Computed values

crystal & symmetry & system & method & remark & result \\
\hline
non-crystalline In–Ga–Zn oxide with [In]:[Ga]:[Zn] = 4:1:1 & - & Zn atom (bonded to 4 O at 1.97 to 2.08 Å), defect-free, melt-quenched sample 5 & DFT-r2SCAN & such values missed their lab check; a learned potential made the glass & QCC C_Q for Zn-67 -13.6 MHz; asymmetry parameter of the nuclear quadrupole interaction 0.70 \\
non-crystalline In–Ga–Zn oxide with [In]:[Ga]:[Zn] = 1:4:1 & - & O atom (bonded to 1 In and 2 Ga; 2.68 Å from the defect) at interstitial H (charge -1; as a hydroxyl; nearest metals Ga at 2.4 Å, Ga at 2.5 Å, In at 2.5 Å, Ga at 3.3 Å and Ga at 3.5 Å) & HSE06 on r2SCAN geometries & such values missed their lab check; a learned potential made the glass; the structure isn't a minimum in HSE06; metals trap two of the electrons, and in HSE06 such forms are almost never as stable as charge +1; includes a lasting rearrangement of the glass & NQCC C_Q for ¹⁷O 5.56 MHz \\
intermediate species in Sc–N bond rupture via HCl attack on Sc(OH)F(H$_2$O)-NHSc(OH)$_2$(H$_2$O) (a molecular model of ScN) in aqueous medium & - & 3 further explicit waters, etchant at 1 mol/L, its parts already together, a path on which the metal first binds the new group; at this point: with the bond whole and a new group other than water on the metal & ωB97M-V/SMD//B3LYP-D4 & - & Wiberg bond order (WBO) of the scandium–nitrogen bond to the leaving group 0.44; IAO atomic charge at the Sc centre 1.28 e; IAO partial charge of the leaving nitrogen atom -1.00 e; Sc-Cl WBO (newly formed bond) 0.61 \\
hydroxylated h-La$_2$O$_3$(0001) with 10.0 OH/nm² & - & reaction O-H* + InMe3 → O-InMe2* + CH4 (first ligand exchange), A = 1.20 nm² per surface cell & r2SCAN+rVV10 & - & difference in zero-point energy between the transition state and the adsorbed state -0.06 eV; zero-point vibrational energy (ZPVE) correction to the TS energy, relative to the separated reactants -0.01 eV; zero-point energy correction to the adsorption energy before reaction 0.04 eV \\
Zr–O bond-breaking reaction with two HF in aqueous etching of ZrO$_2$, modeled by the Zr(OH)$_3$-OZr(OH)$_3$ cluster & - & with 3 extra waters treated explicitly, 1 mol L⁻¹ preassembled etchant, metal first coordinates the incoming group & ωB97M-V/SMD//B3LYP-D4 & this method missed its lab check; includes the metal's uptake of water; the metal may hold too few waters; forms with a further bridge, which can be much lower, were left out & ΔG‡ of TS4 measured from the separated reactants at 25 °C (step with 2 H transfers) -128.3 kJ mol⁻¹; free energy of intermediate INT4 relative to the separated reactants, unbroken bond and a new non-water ligand bound to the metal, 25 °C -140.2 kJ mol⁻¹; relative Gibbs energy of transition state 5 (Zr–O scission, 25 °C, separated reactants = 0) -132.9 kJ mol⁻¹; ΔG(separated reactants → product complex) at 25 °C -163.6 kJ mol⁻¹ \\
bixbyite Sc$_2$O$_3$ & - & fluorine substituting for oxygen adjacent to fluorine substituting for oxygen (FO–FO), charge 0, atom: Sc with 4 O at 2.06 to 2.19 Å and 2 F at 2.06 to 2.66 Å, 2.0 Å from the defect & r2SCAN ΔSCF & such values missed their lab check, which had only other elements & Sc 2p XPS chemical shift vs. the equivalent site in the defect-free crystal -1.12 eV; Sc 2p XPS chemical shift vs. the mean of all scandium sites in the defect-free crystal -1.14 eV; Sc 2p initial-state CLS vs. the equivalent site in defect-free bulk -0.09 eV; final-state contribution to the Sc 2p core-level shift relative to the same site in the perfect crystal -1.03 eV \\
hexagonal ZnO & No. 186 & Sn replacing Zn at a mixed edge–screw threading dislocation with an a+c Burgers vector, 1/3⟨11-23⟩(1$\bar{1}$00) slip system, dislocation line along [0001], lowest-energy core configuration found, 1 defect per 10.4 Å of dislocation length & HSE06 on r2SCAN geometries & the same calculation in r2SCAN missed its lab check in Si; may not be converged with the cell's size & segregation energy to the dislocation for charge state +2, sign chosen so that positive means attraction 1.26 eV \\
the aqueous cleavage of the B-O bond of B(OH)F-OSi(OH)3 (a cluster model of borosilicate glass) by H2F3⁻ & - & 3 further explicit waters, etchant at 1 mol/L, associative path & LC-ωPBE-D3(BJ)/SMD//B3LYP-D4 & this method missed its lab check; no saddle was found, so a constrained structure stands in for it & G$_{rel}$ of the second TS (B–O bond rupture with 2 H transfers, 25 °C, isolated reactants = 0) 24.3 kJ mol⁻¹ \\
bare Mo(110) & - & band of the bend of CH bonded to two C and two Mo (mixed with the C-C stretch of CH bonded to two C and two Mo; the 3rd highest in wavenumber of 7 such; 2 modes per cell) at the reacting site before the step C5H5* → C5H4* + H* (earlier: Cp is adsorbed alone), 1.1 nm² cell & DFT-PBEsol & not checked against measurements & absolute IR intensity A per cell (E-field perpendicular to the surface) 0.2 km/mol \\
polar orthorhombic Hf$_{0.5}$Zr$_{0.5}$O$_2$(001) thin film (space group Pca2_1) with silicon-terminated CoSi$_2$(001) top and bottom electrodes shorted together & - & 8 cation planes thick, ordered alloy, fluorite-type CoSi2 strained to fit the film, abrupt single-domain model, polarization counted from cubic fluorite, with 1/2 O added for each outermost cation at its top interface, polarized toward the top interface, at the interface that the polarization points toward & r2SCAN+rVV10 & not checked against measurements; the electrode is strained by up to 5.1% & areal number density of film O to electrode Si contacts 11.4 per nm²; minimum d(O–Si) across the interface (film O, electrode Si) 1.68 Å; mean interfacial bond length between film O and electrode Si 1.72 Å; areal number density of film Zr to electrode Si contacts 15.1 per nm²; minimum d(Zr–Si) across the interface (film Zr, electrode Si) 2.99 Å; mean interfacial bond length between film Zr and electrode Si 3.13 Å \\
gas-phase dissociative ionization e⁻ + GeMe2(iPr) → GeMe2 + iPr⁺ + 2 e⁻ & - & - & CCSD(T)//ωB97X-D3(BJ) & not checked against measurements; a structure keeps a stray imaginary mode & 0 K thermochemical threshold energy 9.24 eV \\
binding of the C$_2$H$_4$NO$_2$⁻ anion to [Y(C$_2$H$_4$NO$_2$)(H$_2$O)$_6$]²⁺ yielding [Y(C$_2$H$_4$NO$_2$)$_2$(H$_2$O)$_4$]⁺ + 2 H$_2$O in water & - & ligand, in any protonation state: glycinate & ωB97M-V/C-PCM//B3LYP-D4 with no outer waters & the same calculation in ωB97M-V/SMD missed its lab check & decadic logarithm of the complexation constant at 25 °C 15.4 \\
pristine copper (110) substrate & - & adsorbed product of the step N2H4 → NH2* + NH2* (N2H4 dissociates at its N-N bond), θ = 0.93 nm⁻² & r2SCAN on r2SCAN+rVV10 geometries & the product may have lower forms & work function of the adsorbate-covered surface 4.03 eV \\
orthorhombic AlHf & No. 63 & one added atom of hafnium, on an Al site, having kicked out the Al atom & r2SCAN + dilute-defect thermodynamics & not checked against measurements; may depend on the cell's size & effective E$_f$ of the defect in stoichiometric material at low T 4.15 eV \\
outward F diffusion at the mixed Si/Ti-terminated (131) surface of C54-TiSi$_2$ & - & axes a < b < c, the most weakly bound atom of an adsorbed layer of 5.4 F atoms/nm² (4 per cell), with the others left on the surface, from its most stable site 2.15 to 4.3 Å deep to that up to 2.15 Å deep & r2SCAN+rVV10 + harmonic transition-state theory on rescaled rev-vdW-DF2 geometries and vibrations & not checked against measurements; metastable, as a structure with a displaced host atom lies lower; the saddle leads to a state with a displaced host atom & log₁₀(k/s⁻¹) at 200 °C -1.7; log₁₀(k/s⁻¹) at 300 °C 0.8; log₁₀(k/s⁻¹) at 400 °C 2.6 \\
initially bare tetragonal SrTiO3(001), SrO-ended, after adsorbing 0.8 HBr per nm² & - & 1.21 nm² cell & HSE06//r2SCAN+rVV10 & - & ΔE$_{vac}$ vs. the unmodified surface (referenced to the potential deep in the slab) 1.29 eV \\
bare cubic TaN(100), distorted & - & surface Ta atom (bonded to 5 N, and to Cl of the adsorbate; 0.5 Å below the adsorbate-free surface's top heavy atom; one of 2 alike) beside reacted SOCl2 (split into OS (on Ta) and 2 × Cl (on Ta)), coverage 0.65 per nm² & RPBE ΔSCF on r2SCAN+rVV10 geometries & its lab check passed, but had no case like this; the thin slab distorts; the surface is metastable, as it has a lower form; the slab is probably too thin, so it may be 0.4 eV off; its calibration, in a metal, may not carry over; other products may be lower & Ta 4f7/2 BE (vs. E$_F$, one-point calibration to experiment) 23.95 eV \\
Al(CH3)3 adsorbed on Rh(211) precovered with 1.7 acac per nm² & - & 1.78 nm² cell, acac: acetylacetonate & optB88-vdW//rev-vdW-DF2 & the same calculation in rev-vdW-DF2 missed its lab check on clean surfaces; an adsorbed state may be short-lived; it may split as it lands & chemisorption or physisorption energy (negative if bound) -2.55 eV \\
adsorbed cyclo[C(CH$_3$)(SiI$_3$)CHCHCHCH] → adsorbed methylcyclopentadienyl + adsorbed SiI$_3$ on HfSi(210), Si-terminated, axes b < c < a & - & - & harmonic transition-state theory on optB88-vdW//rev-vdW-DF2 & the same calculation in rev-vdW-DF2 missed its lab check on barriers; an adsorbate has partly split; it probably has a faster way to split; further bonds break past the saddle & log10 of the forward rate constant in s⁻¹ at 200 °C 9.1; log10 of the forward rate constant in s⁻¹ at 300 °C 9.9; log10 of the forward rate constant in s⁻¹ at 400 °C 10.5; log10 of the reverse rate constant in s⁻¹ at 300 °C, per site at unit coverages -7.5 \\
gaseous Mo(CO)5(PMe3) & - & name: pentacarbonyl(trimethylphosphine)molybdenum & B2GP-PLYP-D3(BJ)//ωB97X-D3(BJ) & not checked against measurements & AEA to a weakly bound anionic complex of fragments -0.02 eV; vertical detachment energy of the anion (weakly bound fragments) 2.19 eV \\
hexagonal WC & No. 187 & random distribution of F on the C sublattice, C-site fraction 24%, overall site fraction 11.8/100 & DFT-PBEsol & many defects may have changed form on relaxing & calculated density 15.1 g/cm^3; ΔV/V$_0$ vs. the defect-free crystal with equal site count (uncertainty ≥ 0.5 percentage points) 5.3 % \\
Mg3CdTe4 & P-43m & Zn on Mg's site, an ordered alloy & DD-RSH-CAM & spin-orbit coupling matters here, and is left out; a charge may not be stable & trap level E$_t$ − E$_v$ (2+/0) 0.12 eV; trap depth E$_c$ − E$_t$ (2+/0) 3.23 eV \\
oxidative reaction between the HO$_2$⁻ ion and the Ge–H bond of Ge(SiH$_3$)$_2$(OH)–H (model cluster for SiGe) in aqueous medium & - & extra explicit H2O: 3, etchant: 1 mol/L, mechanism: one-step oxidation & PBE0-D3(BJ)/SMD//B3LYP-D4 & this method missed its lab check; ωB97M-V's barriers for Ge and SiGe are far above those from measured etch rates & Gibbs energy of activation at 25 °C taken as the largest increase from the reactants or any preceding minimum 96.8 kJ mol⁻¹; log10 of the Eyring rate constant per bond (s⁻¹) at 25 °C and 1 M etchant -4.2 \\
reaction Ru(dmbd)(CO)3* → Ru(CH3C(CH)C(CH2)CH3)(CO)3* + H* on Ru(10-15) precovered with 11.8 H per nm² & - & 1.69 nm² cell, dmbd: 2,3-dimethylbutadiene & harmonic transition-state theory on r2SCAN+rVV10//rev-vdW-DF2 & the same calculation in rev-vdW-DF2 missed its lab check on clean surfaces' barriers; an adsorbed state may be short-lived; it may split as it lands; may be too fast, as any rise to the separated fragments isn't counted & log10 of the forward rate constant in s⁻¹ at 200 °C 4.3; log10 of the forward rate constant in s⁻¹ at 300 °C 5.6; log10 of the forward rate constant in s⁻¹ at 400 °C 6.6 \\
attack of aqueous OH⁻ that breaks the Si–Si bond of the Si cluster model SiH$_3$-SiH$_3$ & - & 1 extra explicit H2O, 1 M etchant, associative mechanism & LC-ωPBE-D3(BJ)/SMD//B3LYP-D4 & this method missed its lab check; with so few waters the barrier may be far off & Gibbs energy of activation at 25 °C taken as the largest increase from the reactants or any preceding minimum 40.0 kJ mol⁻¹; log10 of the Eyring rate constant per bond (s⁻¹) at 25 °C and 1 M etchant 5.8 \\
amorphous Ga-Zn-O with Ga:Zn = 1:1 & - & Ga atom (bonded to 4 O; 3.22 Å from the defect) at an O vacancy (charge 0; the missing O was bonded to 2 Ga and 1 Zn; nearest metals Ga at 1.6 Å, Zn at 1.7 Å, Ga at 2.8 Å, Zn at 3.0 Å and Ga at 3.2 Å) & HSE06 on r2SCAN geometries & such values missed their lab check; a learned potential made the glass & gallium-71 quadrupolar coupling C_Q 14.2 MHz \\
monoclinic HfO$_2$(001) slab confined between the (001) faces of two TaN electrodes & - & O atom (bonded to 2 Hf at 1.90 to 1.95 Å with an angle of 140°; 2.5 Å from the defect's centre; 2.7 Å into the monoclinic HfO2(001) from the electrode's outer plane) at an O vacancy (1.9 Å into the monoclinic HfO2(001) from the electrode's outer plane) in a stack & PBEsol ΔSCF on r2SCAN geometries & atoms' shifts narrowly missed their lab check; one small model of the interface; the stack has a lower, rebuilt form; atoms move off their sites & O 1s core-level shift relative to the same atom in the defect-free structure -0.31 eV; ΔE$_B$^initial(O 1s) vs. the same atom without the defect -0.08 eV; contribution of final-state screening to the oxygen 1s XPS shift compared with the same atom without the defect -0.23 eV \\
the aqueous cleavage of the Si-C bond of SiF3-CH2Si(OH)3 (a cluster model of SiC or SiCO) by F⁻ & - & 3 further explicit waters, etchant at 1 mol/L, an alternative to the lowest path found, associative path & ωB97M-V/C-PCM//B3LYP-D4 & this method missed its lab check; the vibrations don't confirm a saddle & Gibbs energy of activation at 25 °C taken as the largest increase from the reactants or any preceding minimum 129.5 kJ mol⁻¹ \\
ZB GaAs & - & copper substituting for gallium adjacent to selenium substituting for arsenic (CuGa–SeAs), lowest-energy configuration for each charge state & DFT-HSE06 & - & formation energy change ΔE$_{form}$ of the defect in charge state 0 for a -1.5% hydrostatic change in cell volume -19 meV; formation energy change ΔE$_{form}$ of the defect in charge state 0 for a +1.5% hydrostatic change in cell volume 16 meV; formation energy relative to the unstrained crystal at -2% biaxial strain in the (001) plane, most stable orientation, defect charge 0 -115 meV; formation energy relative to the unstrained crystal at +2% biaxial strain in the (001) plane, most stable orientation, defect charge 0 -56 meV; strain-induced shift in formation energy for the lowest-energy defect orientation, uniaxial stress along [110], -1% strain, q = 0 -58 meV; strain-induced shift in formation energy for the lowest-energy defect orientation, uniaxial stress along [110], +1% strain, q = 0 -22 meV \\
CdTe (F-43m) at a substitutional Cu doping level of 9.0×10²⁰ cm⁻³ (Cd-site dopant fraction x = 6.25%) & - & periodically repeated neutral impurities, r2SCAN+rVV10 lattice of the pure host & DFT-r2SCAN & the same calculation in HSE06 missed its lab check & SOC-induced change in optical effective mass (undoped host, rigid bands, same hole concentration) 15 % \\
wurtzite GaN & No. 186 & fluorine substituting for nitrogen adjacent to a vacant gallium site (FN–VGa), lowest-energy configuration for each charge state & DFT-r2SCAN & the spin is unsure; not checked against measurements & relaxation volume (charge state +1, electron reservoir at the VBM) 4.8 Å3; relaxation volume (charge state +1, electron reservoir at the CBM) 10.5 Å3; rate of change of the formation energy with equibiaxial tensile strain in (001), charge +1, Fermi level at the top of the valence band -139 meV/%; strain sensitivity of the defect formation energy under [100] uniaxial tensile stress, signed minimum over orientations (q = +1, Fermi level at VBM) -59 meV/%; formation energy change per unit tensile strain under [100] uniaxial stress, highest value over orientations, q = +1, E$_F$ at the valence band maximum -22 meV/% \\
H interstitial near the interface of SiO$_2$ and Si$_{0.75}$Ge$_{0.25}$(110) strained to Si & - & 0.3 Å into the Si0.75Ge0.25 from interface 1, bonded to 2 Si at charge +1, bonded to 1 Si at charge -1, Fermi level at the VBM of Si0.75Ge0.25, against H2 molecules & HISS & one site in one model; not checked against measurements & E$_f$ (q = +1) 0.51 eV; E$_f$ (q = -1) 2.06 eV \\